We ran r²SCAN on NbRuPd2 (P4/mmm) and found that its closest Nb–Ru contact distance is 2.71 angstrom and its nearest-neighbour Pd–Pd distance is 2.71 angstrom.
We ran r²SCAN on NbIr (Pmma) and found that its closest Nb–Ir contact distance is 2.76 angstrom.
We ran r²SCAN on Ba4CaSb3O12 (Im-3m) and found that its closest Sb–O contact distance is 1.95 angstrom, its closest Ca–O contact distance is 2.25 angstrom and its closest Ba–O contact distance is 2.97 angstrom.
When Pb2ZnTeO6 (C2/m) is calculated with r²SCAN, the closest Te–O contact distance is 1.93 angstrom, the closest Zn–O contact distance is 2.08 angstrom and the closest Pb–O contact distance is 2.61 angstrom.
When Rh5Pt7 (P-1) is calculated with r²SCAN, the nearest-neighbour Rh–Rh distance is 2.72 angstrom, the nearest-neighbour Pt–Pt distance is 2.73 angstrom and the closest Rh–Pt contact distance is 2.73 angstrom.
We ran r²SCAN on Ag6Au2In (C2/c) and found that its nearest-neighbour Ag–Ag distance is 2.76 angstrom and its closest Au–In contact distance is 2.81 angstrom.
We ran r²SCAN on CuAs2 (P2_1/c) and found that its closest Cu–As contact distance is 2.39 angstrom.
We ran r²SCAN on Nd2Ni2Al (Immm) and found that its closest Ni–Al contact distance is 2.55 angstrom and its closest Nd–Ni contact distance is 2.94 angstrom.
We ran r²SCAN on Sc4SbSe2 (Cmcm) and found that its closest Sc–Se contact distance is 2.59 angstrom and its closest Sc–Sb contact distance is 2.89 angstrom.
We ran r2SCAN+rVV10 on Y4SnTe2S (Imma) and found that its closest Y–S contact distance is 2.86 angstrom, its closest Y–Sn contact distance is 2.96 angstrom and its closest Y–Te contact distance is 3.07 angstrom.
We ran r²SCAN on Ti6TaIr5 (Cmmm) and found that its closest Ti–Ir contact distance is 2.66 angstrom and its closest Ti–Ta contact distance is 2.69 angstrom.
We ran r²SCAN on Sr2Pt4GaSi3 (P-4m2) and found that its closest Pt–Si contact distance is 2.44 angstrom, its closest Pt–Ga contact distance is 2.53 angstrom and its closest Sr–Pt contact distance is 3.28 angstrom.